| crystal | space group | method | theoretical bandgap energy [eV] | experimental value |
|---|---|---|---|---|
| Cu2MgSiTe4 | I-42m | HSEsol | 1.6 | - |
| CsPt<sub>2</sub>O<sub>3</sub> | R-3m | HSE06 | 2.2 | - |
| CuS (copper(II) sulfide) | C2/c | PBE | 0.0 | - |
| TlBiO<sub>2</sub> | C2/c | HSE06+D3 | 1.7 | - |
| CaF<sub>2</sub>·6H<sub>2</sub>O | P321 | r²SCAN+D3 | 6.3 | - |
| rocksalt yttrium nitride | - | HSE06 | 1.1 | band gap 1.5 eV |
| BaPb3Br4F4 | P4mm | HSE06 | 4.0 | - |
| LuFe<sub>4</sub>Ge<sub>2</sub> | Pnnm | r²SCAN | 0.0 | - |
| Ba<sub>2</sub>OsH<sub>6</sub> | Fm-3m | HSE06 | 3.1 | - |
| Ca<sub>3</sub>B<sub>2</sub>N<sub>4</sub> | C2/m | r²SCAN | 2.6 | - |
| LaHfN<sub>3</sub> | Pmmn | HSE06 | 1.3 | - |
| Li2MgSiO4 | I-42m | PBEsol | 4.7 | - |